Simulation summary

When Cu2NiO2 (copper nickel oxide) (C2/c) is calculated with r2SCAN, the mean Bader charge (Cu) is 0.57 e, the mean Bader charge (Ni) is 1.17 e and the mean Bader charge (O) is -1.16 e.
We ran r2SCAN on Ca2Ni3PdGe4 (calcium nickel palladium germanide) (P-4m2) and found that its mean Bader charge (Ca) is 1.40 e, its mean Bader charge (Ni) is -0.42 e, its mean Bader charge (Pd) is -0.66 e and its mean Bader charge (Ge) is -0.22 e.